Simulation summary

With DFT-HSE06, we obtain for phosphorus at an interstitial site (P_i) in β-silicon nitride (charge state +2, 1 unpaired electron) an on-site spring constant k_min of phosphorus in the most compliant direction of 4.2 eV/Å², an intermediate principal value of the onsite force-constant tensor Φ_ii of the phosphorus atom of 13.2 eV/Å² and a largest eigenvalue of the on-site force-constant matrix of P of 15.9 eV/Å².